Calculated properties

Calculations on a Ga atom (bonded to 4 O and 1 H; to 4 O without the defect; 1.85 Å from the defect) at interstitial H (charge -1; as H on metal; nearest metals Ga at 1.6 Å, Ga at 1.8 Å, Ga at 2.8 Å, Ga at 2.8 Å and Ga at 3.0 Å) in amorphous Ga2O3 with LAK on r2SCAN geometries (remark: such values missed their lab check; a learned potential made the glass; usually not the lowest form at this charge; includes a lasting rearrangement of the glass) yield a NQCC C_Q for Ga-71 of 14.6 MHz.

With r2SCAN, we obtain for a free-standing (100) nanofilm (thickness 0.8 nm) of purple gold (Fm3̄m) (5 atomic layers, Al-terminated on both sides, T = 300 K, transport along [001]) (remark: not checked against measurements) a Sharvin conductance per unit width with EF shifted by -0.2 eV of 8.87 G₀/nm, a Sharvin conductance per unit width with EF shifted by -0.1 eV of 9.71 G₀/nm, a Sharvin conductance per unit width with EF shifted by +0.1 eV of 9.53 G₀/nm and a Sharvin conductance per unit width with EF shifted by +0.2 eV of 8.72 G₀/nm.

With DD-r2SCAN, we obtain for Cu on the Zn site in zinc-blende ZnS (F4̄3m) (spin magnetic moments of 1 and 0 μB in charge states 0 and -1, respectively) (remark: the carrier changes its orbital on the way; such barriers missed their lab check, and real ones can be far lower) an activation barrier for capture of a hole at charge -1, Marcus model of 1.08 eV.

Calculations on the N-N pair (N_{O}–N_{O}) in α-quartz germania (charge +1, spin 1/2, about C1 symmetry, nucleus: Ge with 3 O at 1.72 to 1.74 Å and 1 N at 1.95 Å, 1.95 Å from the atom with the most spin) with DD-PBE0 on HSE06 geometries (remark: the isotropic part lacks core polarization) yield a ⁷³Ge isotropic HF parameter a of 10.3 MHz and a ⁷³Ge axial hyperfine parameter b (defined by A∥ = a + 2b) of 0.50 MHz.

With DD-PBE0 on HSE06 geometries, we obtain for the Mg-vacancy pair (Mg_{Ti}–V_{O}) in rutile titania (charge +1, spin 1/2, about C1 symmetry, nucleus: Ti with 6 O at 1.87 to 2.10 Å, 4.54 Å from the atom with the most spin, mean of 2 alike) (remark: this charge is never the stable one) a ⁴⁷Ti isotropic hyperfine coupling constant of -0.15 MHz, a ⁴⁷Ti anisotropic hyperfine coupling b (A∥ = a + 2b) of -0.27 MHz, a ⁴⁷Ti QCC of -19.2 MHz and a spin density integrated over the atom's Voronoi cell of 0.000 electrons.

With rev-vdW-DF2, we obtain for NH₂ on C₆H₆-precovered Mo(321) (1.2 C₆H₆/nm²) (1.67 nm² surface supercell) a minimum adsorbate–surface N–Mo distance of 2.16 angstrom and a max. N-H bond length (adsorbate) of 1.03 angstrom.

Calculations on an O atom (bonded to Mo, and to Hf of the surface) of intact adsorbed MoO2Cl2 on OH-terminated m-HfO₂(001) (7.6 bridging OH nm⁻²) (adsorbed at a surface density of 0.95 × 10¹⁴ per cm²) with r2SCAN on r2SCAN+rVV10 geometries yield a ground-state QTAIM charge of O of -0.92 e, a Bader atomic charge q(O) in the core-hole final state, hole charge counted of -0.63 e and a Bader electrons gained by the adsorbate upon core-hole creation (overestimates the charge transfer) of 0.28.

With HSE06, we obtain for the N dopant at the O site of amorphous In-Ga-O with cation ratio In:Ga = 1:5 (averaged over sites) (remark: a learned potential made the glass; not checked against measurements, and a related check on crystals missed) a ΔE_rxn of O vacancy filling (½N₂ reference, charge 0 → -1, EF = EC, negative when favored) of -0.53 eV.

Calculations on [Zn(C₁₀H₁₃N₂O₈)]⁻ in aqueous solution (distorted octahedral, singlet, ligand bound by 2 amine N and 4 carboxyl O, protonated at carboxyl O; ligand, in any protonation state: ethylenediaminetetraacetate) with B3LYP-D4/C-PCM with no outer waters yield a highest ν_harm of 3688 cm^-1.

Calculations on the entrance-channel complex of the gas-phase Ta(C₂H₅)(CH₃)₃Cl + Zn(C₂H₅)₂ → Ta(C₂H₅)₂(CH₃)₃ + Zn(C₂H₅)Cl exchange reaction (calculated as a singlet) with ωB97M-V//ωB97X-D3(BJ) (remark: not checked against measurements) yield a H_rel (298 K, separated reactants as zero) of -22.8 kJ mol⁻¹.

With PBEsol, we obtain for Zn on Pt's site at the 1/2⟨110⟩ edge dislocation in Pt (Fm-3m) (Burgers vector 1/2⟨110⟩, line along ⟨112⟩, glide plane (111), one defect per 9.6 Å of line) a dNN(Zn) at the dislocation core of 2.57 angstrom, a Löwdin charge on Zn at the dislocation core of 1.00 e, a distance of the lowest-energy site from the dislocation core centre of 1.4 angstrom and a ΔV/V (Voronoi) of its most favorable site in the clean core of 8.3 %.

Calculations on the C-vacancy pair (C_{B}–V_{B}) in h-boron nitride (at the measured lattice, charge 0, spin 1, about Cs symmetry, nucleus: N with 2 B at 1.39 to 1.41 Å, 2.73 Å from the atom with the most spin) with r2SCAN on HSE06 geometries (remark: not fully relaxed) yield a CQ(¹⁴N) of 3.24 MHz and a spin density integrated over the atom's Voronoi cell of 0.730 electrons.

With r2SCAN+rVV10, we obtain for Pt2 cluster on H-terminated Si(111) (one H per top Si atom) (minimum-energy geometry found, adsorbate–surface reaction allowed) (remark: this method missed its lab check; it reacts with the surface, and a lower structure may well be missing) an energy gain per atom on clustering of isolated adatoms (positive if clustering is favorable) of 0.15 eV and a formation energy per atom with respect to bulk metal of 1.04 eV.

Calculations on Y migration by the vacancy mechanism in HfN (Fm-3m) (on Hf's site, paired with a vacancy of Hf) with r2SCAN yield a q_Bader(Y) at the transition state of 1.78 e, a magnetic moment of Y at the transition state of 0 μB, a saddle-point relaxation volume of 9.8 Å3 and a d_min(Y-N) at the TS of 2.30 angstrom.

Calculations on the etch step *SnF + *O + HF(g) + H2O(g) → *SnF-F + *O-H + H2O(g), where F is shared with Sn and Sn (HF splitting its H-F bond over SnF and O, with H2O as the proton's relay) on fluorine-covered rutile SnO₂(110) slab with 4.7 atop and 4.7 bridge-site F atoms per nm² (surface unit cell of 1.29 nm²) with r2SCAN+rVV10 (remark: not checked against measurements; a barrierless path may exist; a higher saddle may lie on the way; sensitive to the slab's thickness; the products lie above the transition state; the saddle covers only a later part of the step) yield an Ea from the initial state of the path of 0.17 eV and an energy of the transition state relative to the isolated reactants of -1.15 eV.

With DD-r2SCAN, we obtain for the C-C pair (C_{O}–C_{O}) in ordered Hf₀.₅Zr₀.₅O₂ (Pc) (ordered phase of the alloy, minimum-energy defect configuration at each q) (remark: not checked against measurements) a relaxation volume in charge state -2 with the Fermi level at the valence band maximum of 7.1 Å3, a defect relaxation volume in charge state -2 at EF = E_CBM of 2.8 Å3, a gradient of formation energy against tensile biaxial strain, (001) plane, charge -2, p-type limit (EF at VBM) of -26 meV/% and a dE_f/dε (uniaxial stress ∥ [100], tensile ε > 0, q = -2, EF = E_VBM) of -47 meV/%.

Calculations on the etch step (*O)SiF3 + HF(g) + H2O(g) → *OH + H2O(g) + SiF4(g) (HF breaking the last Si-O back bond, with H2O as the proton's relay; once the site has reacted with 2 HF) on (101) α-cristobalite SiO₂ bearing 4.9 NH₂ groups per nm² (1.63 nm² supercell) with HSE06-D3(BJ)//r2SCAN+rVV10 with a CCSD(T) cluster correction (remark: not checked against measurements; a proton is already shared or passed in the adsorbed state; the surface is metastable, as it has a lower form) yield a coadsorption energy E_coads of both reactant molecules (negative = bound) of -1.04 eV.

With HSE06 on r2SCAN+rVV10 geometries, we obtain for the SWSe/SeWS bilayer of Janus WSSe in the AbA BcB configuration (anion sites in capitals, lowest plane first, at a biaxial strain of +4%) (remark: not checked against measurements) a VBM at Γ relative to the vacuum level above of -5.830 eV, a layer-resolved VBM weight (layer 1, numbered bottom to top) of 43 %, a layer-resolved VBM weight (layer 2, numbered bottom to top) of 57 %, a conduction band edge at K with respect to the vacuum level above the slab of -4.744 eV, a CBM weight on layer 1 from the bottom of 100 % and a CBM weight on layer 2 from the bottom of 0.00 %.

With r2SCAN with semicore states, we obtain for an O atom (bonded to 3 In at 2.08 to 2.14 Å) in amorphous In-Ga-Zn oxide (In:Ga:Zn = 10:1:1) (defect-free, quenched sample 6) (remark: such values missed their lab check; a learned potential made the glass; the sign means little, as η is near 1) a C_Q(¹⁷O) of -5.16 MHz.

Calculations on a Zn atom (bonded to 5 O at 1.96 to 2.25 Å) in amorphous InGaZnO4 (cooled at 3 K/ps) (defect-free, quenched sample 6) with r2SCAN with semicore states (remark: such values missed their lab check; a learned potential made the glass) yield a ⁶⁷Zn quadrupolar coupling constant C_Q of 12.0 MHz.

Calculations on Ta on Al's site in alpha-Al2O3 (R-3c) (charge 0, spin 1, about C3 symmetry, nucleus: Al with 6 O at 1.84 to 1.97 Å, 2.85 Å from the atom with the most spin, mean of 3 alike) with PBEsol on HSE06 geometries (remark: the isotropic part lacks core polarization) yield an a_iso(²⁷Al) of 2.39 MHz and a ²⁷Al anisotropic hyperfine constant b (A∥ = a + 2b) of 0.72 MHz.

With HSE06, we obtain for Au on the Zn site in zincite (zinc(II) oxide) (spin magnetic moments of 1 and 0 μB in charge states 0 and -1, respectively) (remark: such energies were too low in their lab check) a vertical emission energy for radiative capture of an electron by the defect in charge state 0 of 0.09 eV, an E_abs for electron photoemission to the conduction band from q = -1 (vertical) of 1.76 eV, a vertical luminescence energy for valence-band hole capture, initial defect charge -1 of 0.79 eV and a vertical optical transition energy for hole ionization at q = 0 of 2.45 eV.

With HSE06, we obtain for Y_Hf in an amorphous-HfO₂ stack with TiN(001) electrodes on both sides (2.4 angstrom from the electrode's outer atomic plane at interface no. 1, bonding partners 1 N and 5 O, 8.6×10¹³ per square centimetre) (remark: one site in one model; another form of the defect shifts it differently; only its sign was checked against measurements) an electron Schottky barrier shift (positive if the effective work function rises) of 0.34 eV.

With LAK on r2SCAN geometries, we obtain for an O atom (of a hydroxyl; neighbours Ga at 2.09 Å (which has 6 O), In at 2.14 Å (4 O), In at 2.26 Å (6 O); H at 0.990 Å; 0.99 Å from the defect) at two interstitial H from a split H2 (charge 0; as one H on metal and a hydroxyl; the metals nearest to either H are In at 1.8 Å, Ga at 2.6 Å, In at 2.7 Å, In at 2.7 Å and In at 2.8 Å) in In-Ga-O in the amorphous phase (In:Ga at. ratio 2:1) (remark: such values missed their lab check; a learned potential made the glass) a C_Q(¹⁷O) of -4.71 MHz and an asymmetry parameter η of the electric field gradient tensor of 0.20.